Sc₂GeSe₄ (Fd-3m, no. 227) | GGA-PBEsol | bulk modulus K: 55 GPa